Q: What does PBEsol give for GaAl3O6 (R32)?
A: The configurational energy (R3 ordering taken as zero) is 6.582 meV per atom.